With r2SCAN molecular dynamics, we obtain for the recoil ejection of Hf from the surface of (-111) surface of monoclinic HfO2, originally clean, then Cl-substituted (O replaced by 2 Cl, 0.8 per nm²) (kick along the outward normal to the Hf atom, which has 5 Hf-O and 2 Hf-Cl bonds to the surface and lies 1.77 Å below the highest atom, 1.31 nm² cell at 0 K, one trajectory after a recoil of 25.53 eV, the departing fragment being the kicked atoms with any ligands that hung on them, less any that have broken away) a spin moment integrated in the departing fragment's atomic spheres at 9.94 fs of 0.00 μ_B, a spin moment integrated in the departing fragment's atomic spheres at 21 fs of 0.00 μ_B, a spin moment integrated in the departing fragment's atomic spheres at 33.33 fs of 0.00 μ_B, a spin moment integrated in the departing fragment's atomic spheres at 44.9 fs of 0.00 μ_B, a spin moment integrated in the departing fragment's atomic spheres at 61.12 fs of 0.00 μ_B and a spin moment integrated in the departing fragment's atomic spheres at 80.46 fs of 0.00 μ_B.

Calculations on Cr_i migration in sinoite (disilicon dinitride oxide) (path: the lowest for long-range travel along one line, charge +1) with DFT-HSE06 (remark: the supercell may bias an open shell's anisotropy; not checked against measurements) yield a rate of change of the diffusion barrier with equibiaxial tensile strain in the (001) plane of -84 meV/% and a slope of the hopping barrier versus tensile strain for uniaxial loading along [100] of 5 meV/%.

Calculations on a Pt dopant on a Zn site in ordered ZnSe0.25S0.75 (P-43m, cubic) (atomically ordered alloy) with DFT-HSE06 (remark: a further charge may be stable) yield a highest thermodynamically stable charge state of 1 e and a lowest stable defect charge state of -2 e.

Calculations on an O atom (bonded to 1 In and 3 Zn; 3.08 Å from the defect) at an O vacancy with one H 2.5 Å away (charge -1; as H on metal; the missing O was bonded to 1 In and 3 Zn; the metals nearest to the vacant site are Zn at 1.5 Å, Zn at 1.7 Å, In at 2.1 Å, Zn at 2.1 Å and Zn at 3.1 Å) in a-InZnO (In:Zn = 1:3) with HSE06 on r2SCAN geometries (remark: such values missed their lab check; a learned potential made the glass; it may ionize in a larger cell; metals trap two of the electrons, and in HSE06 such forms are almost never as stable as charge +1) yield a C_Q (e²qQ/h) of ¹⁷O of -2.15 MHz.